First-principles data

Re3Sc2Si (No. 194); r2SCAN meta-GGA; calculated density 11.31 g/cm3; E_hull (compound itself excluded from the hull) 23 meV/atom; cohesive energy per atom 6.41 eV/atom; density of states at the Fermi level 0.38 per eV per atom
FeMoN2 (No. 194), (10-13) surface; RPBE; DFT-RPBE adsorption energy E_ads of O -1.19 eV; *CO adsorption energy ΔE from RPBE -1.32 eV; RPBE ΔΔE_ads (O − CO) 0.12 eV
B2O6ScY (No. 148); r2SCAN meta-GGA; shear modulus μ 70 GPa; Young's modulus (Y) 184 GPa
OSc3 (No. 166); r2SCAN meta-GGA; calculated density 3.28 g/cm3; cohesive energy per atom 5.26 eV/atom; density of states at the Fermi level 0.41 per eV per atom
C2NbZr (No. 194), (10-13) surface; r2SCAN meta-GGA; γ_surf 2.48 J m⁻²
Sb3Ti2Zn (No. 160); r2SCAN meta-GGA; B0 69 GPa
LiMgNiZn3 (No. 186); HSE06 hybrid DFT; magnetic moment 0.00 μB per atom
Ni8O7 (Pmmm); r2SCAN meta-GGA; calculated density 6.90 g/cm3; E_hull (compound itself excluded from the hull) 97 meV/atom; cohesive energy per atom 4.78 eV/atom
In2MgSb4Sn (No. 111); HSE06 hybrid DFT; theoretical E_gap 0.28 eV
LiO2Rb (No. 62); r2SCAN meta-GGA; single-particle level of the hole polaron measured from the VBM 2.42 eV; self-trapped hole (STH) binding energy 1.10 eV
C3Cu2Se2 (No. 164); r2SCAN meta-GGA; formation energy -0.04 eV/atom
As2Ba2La5S2Se3 (No. 139); DFT (PBEsol); B0 65 GPa